Calculated properties

PBEsol+D3(BJ) gives the neutral point defect V(Cd) (next to 3 S and 1 Te) in Cd2MgZnS3Te [Pm] (32 atoms per supercell) (remark: doubtful: the moment doesn't fit the electron count, so bands are partly filled on this k-mesh) a net spin moment of the cell of 0.968 μB and a largest spin moment on one atom of 0.500 μB.
PBE gives a sheet of Hf2Ta2S4TeSe3 a mean distance to the nearest neighbour of 2.559 Å, a height between the outermost atoms of 3.590 Å, a lattice constant a of 7.159 Å, a lattice constant b of 12.44 Å, a mean distance from Se to its 3 nearest neighbours of 2.642 Å and a mean distance from Te to its 3 nearest neighbours of 2.847 Å.
PBEsol predicts that InGa2AlSbAs3 [Cm] (remark: doubtful: it includes the strain energy of another functional's geometry) has an energy of mixing from InGa2AlSb4 and InGa2AlAs4 in the Cm structure of 4.680 meV/atom.
PBEsol predicts that Ti4Ru2C3N3 [Pm] has a computed band gap of 0.00 eV.
PBEsol predicts that ordered PdGe0.5Si0.5 [Pmn21] has a density of states within about 0.4 eV of the Fermi level of 0.273 states/eV per atom.
r²SCAN predicts that the (010) surface of orthorhombic CaCl2 [Pnnm] (19.2 Å film) has a surface energy of 0.32 J/m².
PBE gives the point defect Sb(Ge) in a sheet of germanium monosulfide (GeS) (5.56% Sb doping) (remark: doubtful) a work function of 3.82 eV.
r2SCAN+D3(BJ)-ATM predicts that WTi3C4 [R-3m] has a density of states within about 0.4 eV of the Fermi level of 0.255 states/eV per atom.
PET-OMat-S+D3(BJ) (machine-learned potential) gives Y3Sc2InN6 [P3m1] a bulk modulus of 172 GPa.
HSE06@PBE gives the neutral point defect V(Nb) in orthorhombic perovskite potassium niobate (30 atoms per supercell) a computed gap between filled and empty levels of 2.770 eV, a net spin moment of the cell of 1 μB and a largest spin moment on one atom of 0.241 μB.
r²SCAN predicts that a (110)-oriented MoPt2-type VPt2 surface (8.9-Å-thick slab) has a density of states within about 0.2 eV of the Fermi level of 1.130 states/eV per atom.
PBEsol gives a (100)-oriented LaNi2Ge2 surface [I4/mmm] (8.3-Å-thick slab) a work function of 3.94 eV.
PET-OMAD-S (machine-learned potential) predicts that the (11-20) face of bismuth antimonide (BiSb) [R3m] (11.1-Å-thick slab) has a surface energy of 0.56 J/m².
PBE predicts that Cu3VSe2S2 [Cmm2] (remark: doubtful) has a mean electronic relative permittivity of 7.651 and a long-wavelength refractive index (mean over directions) of 2.766.
In experiments on InAs (F-43m), the ionisation energy is 5.31 eV (photothreshold). PBE gives a (10-10)-oriented WZ indium arsenide surface (14.9-Å-thick slab) an ionization potential of 4.77 eV.
PBE gives ordered Hf0.5Zr0.5N [P-6m2] (remark: doubtful) a mean Fermi velocity of 4.774 10⁵ m/s.
r²SCAN gives the neutral point defect V(Pt) (next to 2 Li, 8 Pt and 2 Zn) in LiPt6Zn [P4/mmm] (32-site supercell, all Δμ = 0 relative to the elemental phases) (remark: doubtful: it includes the strain energy of another functional's geometry) a formation energy of 1.48 eV.
PBEsol predicts that a (110)-oriented RuNiAl2 surface [P4/mmm] (4.2-Å-thick slab) has a surface energy of 2.33 J/m².
PBE predicts that silver (Ag) [Fm-3m] has a mean Fermi velocity of 13.90 10⁵ m/s.
PBEsol gives a (11-20)-oriented LaY2LuO6 surface [P3m1] (7.4-Å-thick slab) an electron affinity of 1.48 eV.
r²SCAN predicts that the (010) surface of RhCo [Amm2] (3.7 Å film) has a net magnetic moment of 1.64 μB per atom.
r²SCAN gives the (010) surface of AgCu4Al5 [Cm] (8.2 Å film) (remark: doubtful: it includes the strain energy of another functional's geometry) a surface energy of 1.31 J/m².
PBE+D3 predicts that the (001) face of distrontium cuprate (Sr2CuO3) [Immm] (19.1-Å-thick slab) (remark: doubtful) has a density of states within about 0.2 eV of the Fermi level of 0.119 states/eV per atom.
RPBE predicts that Co substituting for Fe in FePtNi [P3m1] (under -1% of biaxial strain in the (0001) plane, 25% Co) has a density of states within about 0.4 eV of the Fermi level of 0.935 states/eV per atom, a spin polarisation near the Fermi level of -59.23 %, a net spin moment of the cell of 14.2 μB and a largest spin moment on one atom of 2.875 μB.